Compound & Symmetry & Case & Theory & RPA adsorption energy of H [eV] & RPA adsorption energy of CO [eV] & Adsorption energy difference (H minus CO) in the random phase approximation [eV] \\
\hline
intermetallic Mg$_{2}$Pd$_{2}$Al(001) & I4/mmm & sites: 2 & RPA, on RPBE's structures & -0.05 & -0.28 & 0.22 \\
intermetallic RuPdGa$_{2}$(001) & Pmma & sites: 2 & RPA, on RPBE's structures & -0.03 & -0.68 & 0.65 \\